r²SCAN, against HSE06's band edges run on ordered Mg₀.₂₅Zn₀.₇₅Se [P4̄3m], H interstitial finished: defect's donor level, below the conduction-band bottom = 0.90 eV, defect's deepest level, from the nearer band edge = 0.90 eV, defect's acceptor level, above the valence-band top = 1.73 eV, formation energy of interstitial H⁺ at the valence-band top = 0.57 eV
r²SCAN, against HSE06's band edges run on BaGaI3 [Pnma], interstitial H finished: defect's donor level, below the conduction-band bottom = 1.86 eV, defect's acceptor level, above the valence-band top = 0.58 eV, defect's deepest level, from the nearer band edge = 0.58 eV, formation energy of interstitial H⁺ at the valence-band top = 0.97 eV
r²SCAN, against HSE06's band edges run on CuBe₂GaTe₄ [I4̄], H interstitial finished: defect's donor level, below the conduction-band bottom = 0.88 eV, defect's acceptor level, above the valence-band top = 0.74 eV, defect's deepest level, from the nearer band edge = 0.74 eV, formation energy of interstitial H⁺ at the valence-band top = 1.42 eV
r²SCAN, against HSE06's band edges run on CaHfO₃ [R3c], Cl interstitial finished: defect's donor level, below the conduction-band bottom = 4.21 eV, defect's acceptor level, above the valence-band top = 2.18 eV, defect's deepest level, from the nearer band edge = 2.18 eV